rev-vdW-DF2 gives the band of the rock of CH3 bonded to three Ru (mixed with the antisymmetric C-H stretch of CH3 bonded to three Ru; the higher in wavenumber of 2 such; one mode per cell) at the reacting site before the step Me* + H* → CH4 (earlier: CH4 dissociates at a bond to H) on clean Ru(0001) (slab model with a cell area of 1.0 nm²) (remark: not checked against measurements) an infrared intensity per cell for polarization perpendicular to the surface of 0.1 km/mol.
B2GP-PLYP-D3(BJ)//ωB97X-D3(BJ) predicts that gaseous ZrF2(NH2) (name: amidodifluorozirconium) (remark: not checked against measurements) has a first vertical ionization energy of 7.22 eV, an ionization energy (adiabatic) of 7.08 eV, a vertical electron affinity EA_v of 0.59 eV, an adiabatic EA of 0.65 eV and a VDE of the anion of 0.65 eV.
HSE06-D3(BJ)//r2SCAN+rVV10 predicts that the reaction O-H* + Zr(NMe2)4 → O-Zr(NMe2)3* + HNMe2 (Zr(NMe2)4 = tetrakis(dimethylamido)zirconium) at a full inhibitor layer of (dimethylamino)trimethylsilane (bound by SiMe3(NMe2) + H* → SiC3H9* + C2H7N; 2.8 per nm²), less one molecule per cell, on amorphous SiO2 with 4.1 OH per nm² (1.45 nm² cell) (remark: not checked against measurements; from a constrained structure, not a true saddle; one patch of a glass that a learned potential made; the slab has a lower form) has an apparent barrier (transition state vs. separated reactants) of -0.55 eV and an activation barrier from the adsorbed state of 0.30 eV.
rev-vdW-DF2 predicts that one Ru atom on free-standing monolayer 1H-NbS2 with two S vacancies, one in each face and as close as they can be (at the transition state for passing through) has a distance from the sheet's mid-plane of 0.00 Å, a Bader charge of Ru of -0.64 e, a d_min(Ru–Nb) of 2.33 Å and a distortion energy of the sheet of 0.80 eV.